We ran r²SCAN+rVV10 on the (010) monoclinic Hg1 Rb1 Sb1 Se3 surface (space group P21/c) (terminated by a half-occupied layer of Sb, with 2 Se beneath) and found that its surface energy is 0.48 J/m2.
We ran r2SCAN on the (101) tetragonal Si1 V1 Zr1 surface (space group P4/nmm) (terminated by a half-occupied layer of Si, with V beneath) and found that its work function is 4.60 eV.